crystal, symmetry, system, method, remark, energy relative to the Pm order with 44% unlike pairs [meV/atom]
ordered GeS0.25Se0.5Te0.25, Pm, Pm order with 67% unlike pairs, DFT (LDA), doubtful: it includes the strain energy of another functional's geometry, -0.767